r2SCAN run on zirconium titanium silver carbide (Zr2TiAgC) (space group P4/mmm) finished: absorption cross section per unit volume of a small sphere in water from 400 to 700 nm = 14 μm²/μm³, absorption cross section per unit volume of a small sphere in water from 700 to 1350 nm = 5.5 μm²/μm³
r2SCAN run on intermetallic Y2AlSn2 (space group P4/mbm) finished: absorption cross section per unit volume of a small sphere in water from 400 to 700 nm = 12 μm²/μm³, absorption cross section per unit volume of a small sphere in water from 700 to 1350 nm = 4.5 μm²/μm³
r2SCAN run on intermetallic Sc3Zr2Bi3 (space group P63/mcm) finished: absorption cross section per unit volume of a small sphere in water from 400 to 700 nm = 14 μm²/μm³, absorption cross section per unit volume of a small sphere in water from 700 to 1350 nm = 7.2 μm²/μm³
r2SCAN run on CaNi2RuGa4 (space group R-3m) finished: absorption cross section per unit volume of a small sphere in water from 400 to 700 nm = 21 μm²/μm³, absorption cross section per unit volume of a small sphere in water from 700 to 1350 nm = 5.0 μm²/μm³
r2SCAN run on intermetallic RhAuBi2 (space group P-3m1) finished: absorption cross section per unit volume of a small sphere in water from 400 to 700 nm = 14 μm²/μm³, absorption cross section per unit volume of a small sphere in water from 700 to 1350 nm = 4.3 μm²/μm³
r2SCAN run on intermetallic Ba3Pd2Ag (space group R-3c) finished: absorption cross section per unit volume of a small sphere in water from 400 to 700 nm = 25 μm²/μm³, absorption cross section per unit volume of a small sphere in water from 700 to 1350 nm = 8.6 μm²/μm³
r2SCAN run on strontium copper bismuth phosphide (SrCu4BiP2) (space group P4/mmm) finished: absorption cross section per unit volume of a small sphere in water from 400 to 700 nm = 17 μm²/μm³, absorption cross section per unit volume of a small sphere in water from 700 to 1350 nm = 12 μm²/μm³
r2SCAN run on BaPtZn2Ge (space group I4mm) finished: absorption cross section per unit volume of a small sphere in water from 400 to 700 nm = 17 μm²/μm³, absorption cross section per unit volume of a small sphere in water from 700 to 1350 nm = 4.9 μm²/μm³
r2SCAN run on intermetallic LaMg6Ag2 (space group P4/mmm) finished: absorption cross section per unit volume of a small sphere in water from 400 to 700 nm = 12 μm²/μm³, absorption cross section per unit volume of a small sphere in water from 700 to 1350 nm = 3.3 μm²/μm³
r2SCAN run on gold indium silicide (Au4In3Si) (space group Pmm2) finished: absorption cross section per unit volume of a small sphere in water from 400 to 700 nm = 9.2 μm²/μm³, absorption cross section per unit volume of a small sphere in water from 700 to 1350 nm = 2.2 μm²/μm³
r2SCAN run on CaYAu5Ga2 (space group P4/mmm) finished: absorption cross section per unit volume of a small sphere in water from 400 to 700 nm = 18 μm²/μm³, absorption cross section per unit volume of a small sphere in water from 700 to 1350 nm = 5.0 μm²/μm³
r2SCAN run on intermetallic Cu3Ag2Au3 (space group Immm) finished: absorption cross section per unit volume of a small sphere in water from 400 to 700 nm = 31 μm²/μm³, absorption cross section per unit volume of a small sphere in water from 700 to 1350 nm = 1.2 μm²/μm³
r2SCAN run on intermetallic MgPtAl (space group P-62m) finished: absorption cross section per unit volume of a small sphere in water from 400 to 700 nm = 17 μm²/μm³, absorption cross section per unit volume of a small sphere in water from 700 to 1350 nm = 3.3 μm²/μm³
r2SCAN run on intermetallic ZrPt6Ga (space group P4/mmm) finished: absorption cross section per unit volume of a small sphere in water from 400 to 700 nm = 8.7 μm²/μm³, absorption cross section per unit volume of a small sphere in water from 700 to 1350 nm = 2.6 μm²/μm³
r2SCAN run on intermetallic Pd2PtCu5 (space group I4/mmm) finished: absorption cross section per unit volume of a small sphere in water from 400 to 700 nm = 20 μm²/μm³, absorption cross section per unit volume of a small sphere in water from 700 to 1350 nm = 4.2 μm²/μm³
r2SCAN run on yttrium silver silicide (Y5Ag2Si2) (space group Cmce) finished: absorption cross section per unit volume of a small sphere in water from 400 to 700 nm = 21 μm²/μm³, absorption cross section per unit volume of a small sphere in water from 700 to 1350 nm = 7.8 μm²/μm³
r2SCAN run on magnesium gold germanide (MgAu5Ge) (space group P4/mmm) finished: absorption cross section per unit volume of a small sphere in water from 400 to 700 nm = 25 μm²/μm³, absorption cross section per unit volume of a small sphere in water from 700 to 1350 nm = 2.6 μm²/μm³
r2SCAN run on intermetallic CaYAgIn (space group F-43m) finished: absorption cross section per unit volume of a small sphere in water from 400 to 700 nm = 19 μm²/μm³, absorption cross section per unit volume of a small sphere in water from 700 to 1350 nm = 11 μm²/μm³
r2SCAN run on Ca2Rh3In (space group R-3m) finished: absorption cross section per unit volume of a small sphere in water from 400 to 700 nm = 23 μm²/μm³, absorption cross section per unit volume of a small sphere in water from 700 to 1350 nm = 4.8 μm²/μm³
r2SCAN run on V2RhPt (space group P4/mmm) finished: absorption cross section per unit volume of a small sphere in water from 400 to 700 nm = 8.4 μm²/μm³, absorption cross section per unit volume of a small sphere in water from 700 to 1350 nm = 3.6 μm²/μm³
r2SCAN+rVV10 run on bismuth aluminum selenide (BiAlSe2) (space group C2/c) finished: absorption cross section per unit volume of a small sphere in water from 400 to 700 nm = 17 μm²/μm³, absorption cross section per unit volume of a small sphere in water from 700 to 1350 nm = 13 μm²/μm³
r2SCAN run on intermetallic Y2Pd4CuGa3 (space group P-4m2) finished: absorption cross section per unit volume of a small sphere in water from 400 to 700 nm = 27 μm²/μm³, absorption cross section per unit volume of a small sphere in water from 700 to 1350 nm = 4.4 μm²/μm³
r2SCAN run on CuAg4S2 (space group R-3m) finished: absorption cross section per unit volume of a small sphere in water from 400 to 700 nm = 13 μm²/μm³, absorption cross section per unit volume of a small sphere in water from 700 to 1350 nm = 8.8 μm²/μm³
r2SCAN run on full-Heusler AlCo2Mn finished: absorption cross section per unit volume of a small sphere in water from 400 to 700 nm = 7.4 μm²/μm³, absorption cross section per unit volume of a small sphere in water from 700 to 1350 nm = 5.6 μm²/μm³